Formula	System	Method	Remark	Segregation energy at the most stable site, relative to the most stable site in bulk Cu (negative = bound) [eV]
titanium at the Σ17 (410)[001] symmetric tilt grain boundary in fcc copper	solute coverage 1.26 atoms/nm²	RPBE	the same calculation in r2SCAN missed its lab check	-0.64